Computed values

B3LYP-D4/C-PCM with no outer waters predicts that [MoO(C<sub>3</sub>H<sub>2</sub>O<sub>4</sub>)(H<sub>2</sub>O)<sub>3</sub>](aq) (distorted octahedral, singlet, ligand bound by 2 carboxyl O; ligand, in any protonation state: malonate) has a Mo–O(carboxyl) distance of 2.070 Å, a Mo–O(oxo) bond distance of 1.680 Å, a shortest bond distance between molybdenum and an aqua ligand of 2.146 Å and a length of the longest molybdenum–water bond of 2.398 Å.
r²SCAN+rVV10//rev-vdW-DF2 predicts that the reaction Ru(acac)(CO)* → Ru(CO)* + acac* on Al/Ru-terminated RuAl(110) (acac: acetylacetonate) (remark: this method puts whole depositions too far uphill; the slab's lower magnetic state isn't used) has a reaction energy relative to isolated adsorbed species, without coadsorbate interactions of 0.42 eV.
PBEsol ΔSCF on HSE06 geometries predicts that an O atom (bonded to 1 Zr at 2.07 Å and 2 Hf at 2.17 to 2.19 Å; 4.1 Å from the defect's centre; 4.3 Å into the amorphous Hf0.5Zr0.5O2 from the SiO2/Hf0.5Zr0.5O2 interface nearest the channel's upper face) at interstitial H (charge -1; 4.7 Å into the amorphous Hf0.5Zr0.5O2 from the SiO2/Hf0.5Zr0.5O2 interface nearest the channel's lower face) in a stack of (001) silicon with Hf<sub>0.5</sub>Zr<sub>0.5</sub>O<sub>2</sub> over an interlayer of SiO<sub>2</sub> (remark: atoms' shifts narrowly missed their lab check; one small model of the interface; without the defect, a final state kept from drawing electrons into an empty level) has an O 1s core-level shift relative to the same atom in the defect-free structure of -0.10 eV, an initial-state contribution to the O 1s core-level shift relative to the same atom without the defect of -0.07 eV and a final-state component of the O 1s CLS vs. the same atom in the defect-free cell of -0.03 eV.
rev-vdW-DF2 predicts that the band of the O-H stretch of weakly hydrogen-bonded OH bonded to Si (the higher in wavenumber of 2 such; one mode per cell) at the reacting site after the step O-H* + BCl3 → O-BCl2* + HCl on OH-terminated α-cristobalite SiO<sub>2</sub>(101) with 4.9 single Si-OH groups per nm² (1.6 nm² cell) (remark: not checked against measurements; the product may have lower forms) has an IR band intensity per simulation cell (electric field along the surface normal) of 1.3 km/mol.
r²SCAN-D4/SMD//B3LYP-D4 predicts that H<sub>3</sub>PO<sub>4</sub>-mediated Si–O bond hydrolysis in SiH<sub>2</sub>(GeH<sub>3</sub>)–OH (SiGe cluster model) in water (3 further explicit waters, etchant at 1 mol/L, associative path) (remark: this method missed its lab check) has a Gibbs free energy of activation ΔG‡ at 25 °C for the greatest climb from the reactants or any previously reached minimum of 59.8 kJ/mol and a per-bond log10 TST rate (rate in s⁻¹) for 1 M etchant at T = 25 °C of 2.3.
r²SCAN+rVV10 gives the removal of one surface atom as TiF4(g) on fluorinated anatase TiO2(101), with 5.2 terminal F and 5.2 bridging F per nm², after adsorbing 5.2 HF per nm² (1.16 nm² cell) (remark: not checked against measurements; a rebuilt layer, which a real surface needn't reach; an upper bound) a removal energy of the most easily removed site found, with surface species providing any ligands of 4.27 eV.
PBEsol with a finer k-mesh on r²SCAN+rVV10 geometries gives a shorted capacitor of tetragonal (P4mm) BaTiO3 (001) between Pt(001) electrodes (17 cation planes thick, ending in TiO2, fcc Pt strained to fit the film, abrupt single-domain model, with Nb in place of all the outermost cations at its top interface, polarized toward the top interface) (remark: the same calculation in HSE06 missed its lab check; a band edge may be pinned at the Fermi level) a Φ<sub>n</sub> (P pointing away from the interface) of 0.28 eV, an electron barrier height for polarization directed toward the interface of 0.52 eV, a hole SBH at the interface on the tail side of the polarization vector of 1.55 eV and a φ<sub>Bp</sub> at the interface where P points from the film into the electrode of 1.31 eV.
HISS gives Si<sub>4</sub>O<sub>5</sub>N<sub>2</sub>/Si(001) interface with a nearby oxygen vacancy (1.3 Å into the Si from interface 2, total charge 0, reaction: Si-Si + H2 → Si-H + H-Si) (remark: one path at one site in one model; not checked against measurements) an energy of the reaction-path starting point relative to the neutral site and H<sub>2</sub> at infinite separation of 0.52 eV, an apparent reaction barrier measured from the isolated neutral site and gaseous H<sub>2</sub> of 1.67 eV and an E<sub>FS</sub> − E(site⁰) − E(H<sub>2</sub>, gas) of -0.05 eV.
r²SCAN predicts that an O atom (bonded to 1 Ga and 2 Zn at 1.85 to 1.97 Å) (the lower in coupling of 2 such) in amorphous mixed oxide of indium, gallium and zinc in the atomic proportions 1:3:6 (defect-free, quenched sample 6) (remark: such values missed their lab check; a learned potential made the glass) has a NQCC C_Q for ¹⁷O of 3.56 MHz and a η<sub>Q</sub> of 0.59.
r²SCAN+rVV10 on rescaled rev-vdW-DF2 geometries predicts that a single In-for-Si substitution in the terminating Co/Si plane of CoSi<sub>2</sub>(110) (remark: the same calculation in rev-vdW-DF2 missed its lab check on pure metals) has a ΔE<sub>sub</sub> (In from InH<sub>3</sub>(g) − 3/2 H<sub>2</sub>(g), Si to Si(s)) of -1.74 eV and an impurity segregation energy, E(this site) − E(same site type 3.8 Å deep) of -1.73 eV.
B2GP-PLYP-D3(BJ)//ωB97X-D3(BJ) gives the gas-phase ion-pair formation e⁻ + AsMe2(tBu) → AsMe(tBu)⁺ + CH3⁻ + e⁻ (remark: not checked against measurements) a reaction threshold energy from thermochemistry at 0 K of 10.07 eV.
LAK on r²SCAN geometries gives an O atom (bonded to 1 In and 2 Zn; 1.79 Å from the defect) at interstitial H (charge -1; as a hydroxyl; nearest metals Zn at 2.5 Å, In at 2.6 Å, In at 2.6 Å, Zn at 2.7 Å and In at 2.9 Å) in amorphous indium zinc oxide with an atomic In:Zn ratio of 2:1 (remark: such values missed their lab check; a learned potential made the glass; it may ionize in a larger cell; metals trap two of the electrons, and in HSE06 such forms are almost never as stable as charge +1; includes a lasting rearrangement of the glass) a NQCC C_Q for ¹⁷O of 4.52 MHz.
RPBE on rescaled r²SCAN geometries predicts that a free-standing 0.58 nm diameter [2-1-10] nanowire of Al<sub>3</sub>Pd<sub>2</sub> (space group #164) (7 atoms per repeat, as Al4Pd3) has an electronic density of states at the Fermi energy, N(E<sub>F</sub>) of 0.605 states/(eV atom).
HSE06 on r²SCAN geometries gives an O atom (bonded to 1 In and 2 Ga; 2.07 Å from the defect) at an O vacancy (charge +2; the missing O was bonded to 4 Ga; nearest metals Ga at 2.1 Å, Ga at 2.3 Å, Ga at 2.4 Å, Ga at 2.7 Å and Ga at 3.1 Å) in amorphous indium gallium oxide with an atomic In:Ga ratio of 1:5 (remark: such values missed their lab check; a learned potential made the glass; includes a lasting rearrangement of the glass) a NQCC C_Q for ¹⁷O of 5.57 MHz.
PBEsol ΔSCF on r²SCAN+rVV10 geometries predicts that a C atom (bonded to 2 H, C and Al; C-C 1.54 Å, C-Al 1.98 Å) of intact adsorbed AlEt3 on ZrO<sub>2</sub>(-111) (monoclinic, clean surface) (coverage 0.75 per nm²) (remark: not checked against measurements) has a XPS chemical shift of C 1s with respect to C bound to 2 H, C and Al in gaseous triethylaluminium of -1.35 eV.
r²SCAN on PBEsol geometries predicts that Sb on Pt's site at the 1/2⟨110⟩ 60° dislocation in Pt (space group #225) (Burgers vector 1/2⟨110⟩, line along ⟨110⟩, glide plane (111), one defect per 8.3 Å of line) (remark: this method missed its lab check in other metals) has an E<sub>b</sub> to the dislocation, positive if attractive of 0.73 eV.
RPBE on r²SCAN geometries predicts that aluminum vacancy (V<sub>Al</sub>) diffusion in Al<sub>2</sub>Pt (space group #225) (self-diffusion, rich limits set by the pure elements or spontaneous vacancies, ignoring other compounds) (remark: the same calculation in r2SCAN missed its lab check; diffusion in real samples may be far faster) has a Q with thermal equilibrium vacancies (Pt-rich limit) of 1.71 eV and a Q with thermal equilibrium vacancies (Al-rich limit) of 3.03 eV.
DD-r²SCAN predicts that a vacancy–boron defect pair (V<sub>N</sub>–B<sub>Ga</sub>) in hexagonal GaN (net spin 0 μB at charge +3 and 1 μB at charge +2) (remark: one charge is never the lowest (negative U)) has a (3+/2+) triple donor level above the valence band of 1.09 eV and a (3+/2+) triple donor level below the conduction band of 2.60 eV.
r²SCAN on HSE06 geometries predicts that a tungsten–silicon defect pair (W<sub>Hf</sub>–Si<sub>Hf</sub>) in ZrHfO<sub>4</sub> (space group #7) (polar orthorhombic phase, Hf and Zr in alternate (001) planes, charge -1, spin 3/2, about C1 symmetry, nucleus: O with 1 Si at 1.67 Å and 2 Zr at 2.16 to 2.32 Å, 3.15 Å from the atom with the most spin) (remark: in a test radical the isotropic part was over 25% off the all-electron value) has a ¹⁷O isotropic hyperfine coupling constant of -5.83 MHz and an A<sub>dip</sub>(¹⁷O) (A∥ = A<sub>iso</sub> + 2A_dip) of -1.07 MHz.
ωB97M-V/SMD//B3LYP-D4 predicts that the aqueous cleavage of the Si-N bond of SiF3-NHSi(NH2)3 (a cluster model of silicon nitride) by HF (3 further explicit waters, etchant at 1 mol/L, associative path) (remark: this method missed its lab check) has a third-intermediate (adduct) electronic energy relative to the reactants at infinite separation of -145.5 kJ/mol, an electronic energy of the fourth saddle point (Si–N dissociation step) relative to the separated-reactant asymptote of -126.0 kJ/mol and an electronic energy of the product complex relative to the isolated reactants of -141.9 kJ/mol.
r²SCAN gives O interstitial in amorphous InGaZnO<sub>4</sub> (cooling rate 3 K/ps) (remark: a learned potential made the glass; not checked against measurements; it may sooner change its charge at some sites; a lower hop is often missed) a standard deviation over sites of the lowest single-hop barrier (charge -2, the spare oxide ion moves on) of 0.36 eV.
r²SCAN+rVV10 predicts that a shorted capacitor of polar (Pca21) Hf0.5Zr0.5O2 (001) between W(110) electrodes (8 cation planes thick, ordered alloy, bcc W strained to fit the film, abrupt single-domain model, polarization counted from cubic fluorite, polarized from bottom to top, with one added H atom between cation planes 5 and 6 from the bottom, one per 79 Å², neutral cell, planes counted from the interface that the polarization points away from) (remark: not checked against measurements) has an avg. cation Bader charge, cation plane no. 1 of 2.43 e, an avg. cation Bader charge, cation plane no. 2 of 2.67 e, an avg. cation Bader charge, cation plane no. 3 of 2.67 e, an avg. cation Bader charge, cation plane no. 4 of 2.67 e, an avg. cation Bader charge, cation plane no. 5 of 2.67 e and an avg. cation Bader charge, cation plane no. 6 of 2.66 e.
GGA-PBEsol predicts that the band of the wag of PH2 bonded to Si (one mode per cell) at the reacting site after the step PH3(g) → PH2* + H* (at two neighbouring top atoms (bare Si and bare Si)) on Si(111) surface with all other sites capped by H (1.2 nm² cell) (remark: not checked against measurements; the product may have lower forms) has an IR band intensity per simulation cell (electric field along the surface normal) of 0.2 km/mol.
HSE gives a tin-vacancy complex (V<sub>C</sub>–Sn<sub>C</sub>) in cubic diamond (C) (charge 0, spin 1, about D3d symmetry, nucleus: C with 4 C at 1.51 to 1.56 Å, 1.51 Å from the atom with the most spin, mean of 12 alike) a smallest-magnitude principal value of the ¹³C hyperfine tensor of -3.20 MHz, an intermediate-magnitude principal value of the ¹³C hyperfine tensor of -4.76 MHz, a largest-magnitude principal component of the carbon-13 HFC tensor of -5.65 MHz and a core polarisation term of the ¹³C isotropic HFCC of -0.25 MHz.
PBEsol on rescaled r²SCAN geometries predicts that an extra F atom in amorphous Ta36Si14N50 (mean over cells, most stable site half filled in equilibrium with ideal F2 gas) (remark: not checked against measurements; a cell of the glass isn't fully settled; a most stable site has a host atom moved to another place, and a lower one may have been missed; a learned potential made the glass) has a base-10 logarithm of the gas pressure in bar at 25 °C of -119.8, a base-10 logarithm of the gas pressure in bar at 100 °C of -93.9 and a base-10 logarithm of the gas pressure in bar at 400 °C of -48.3.
RPBE//r²SCAN+rVV10 predicts that the reaction GeH2(g) → GeH2* (addition to dangling bonds; the Ge atom bridges the two sites) at the two atoms of one dimer (bare Ge and bare Ge) on otherwise Cl-covered Ge(001)-2×1 (2.56 nm² cell) (remark: not checked against measurements) has a reaction energy relative to the separated reactants of -1.73 eV.
rev-vdW-DF2 predicts that an ordered monolayer of the alcohol C4H10O (R-OH → RO* + ½ H2, R = butyl) on clean rhodium (111) surface (5.36 molecules per nm², 1 per cell) (remark: this kind of calculation missed its lab check; such tilts were far too large) has a tilt angle of the tails relative to the surface normal of 30 deg.
rev-vdW-DF2 predicts that the Sb cluster of 4 atoms on the hydroxylated α-Al<sub>2</sub>O<sub>3</sub>(0001) surface, with 15.3 bridging OH per nm² (lowest form found, unreacted with the surface) (remark: the same calculation in r2SCAN+rVV10 missed its lab check) has a cluster binding energy per atom vs. separated adatoms on the surface (positive = bound) of 1.96 eV, a reaction energy for cluster(N) → cluster(N−1) + isolated adatom, all adsorbed of 3.09 eV, a mean adsorption energy per atom relative to free atoms (positive = exothermic) of 2.57 eV and a fragmentation energy into adsorbed clusters of 2 and 2 atoms of 2.56 eV.
rev-vdW-DF2 gives Pt(CH3)2(CO)2 adsorbed on Si-terminated PtSi(011) (axes b < a < c) precovered with 15.8 Si per nm² (1.58 nm² cell) (remark: the surface itself rearranges; the search may have missed a lower arrangement of the layer) a minimum bond length from adsorbed-species platinum to surface silicon of 2.47 Å, a maximum Pt-C bond length within the adsorbate of 2.12 Å and a length of the C–O bond in the adsorbed state of 1.15 Å.
RPBE//rev-vdW-DF2 predicts that MoH2Cp2 adsorbed on Mo/Si-terminated tetragonal MoSi2(110) (remark: the same calculation in rev-vdW-DF2 missed its lab check) has an E<sub>ads</sub> (negative if bound) of -0.80 eV and a formation energy referenced to solid Mo and gas-phase CH<sub>4</sub> and H<sub>2</sub> of 12.32 eV.
DD-RSH-CAM gives a niobium-for-arsenic substitution in α-As<sub>2</sub>Se<sub>3</sub> (on the 4e site with 3 Se neighbours at a mean 2.43 Å) a ZPL energy for electron capture by the +1 charge state of 1.28 eV, a reorganization energy for electron capture by the q = +1 defect of 0.29 eV, an average vibrational quantum for electron capture by a centre of charge +1 of 19 meV, a classical barrier for electron capture by multiphonon emission at a center of charge +1 of 0.86 eV, a luminescence band maximum for radiative capture of an electron by the defect with charge +1 of 0.99 eV and an emission linewidth at 300 K for electron capture by the +1 charge state of 0.29 eV.
rev-vdW-DF2 on r²SCAN+rVV10 geometries gives one HF molecule in Si-rich a-SiN:H with 13 at.% H (Si<sub>52</sub>N<sub>56</sub>H<sub>16</sub> model) (at one cell's lowest site, centred 1.1 Å from the nearest atom of the undisturbed glass, closest contact H to N 1.57 Å) (remark: not checked against measurements; the glass is a bond-switching model; for the intact gas, which may also react with the glass) a ΔE<sub>sol</sub> (free gas → dissolved state, negative if exothermic) of -0.60 eV.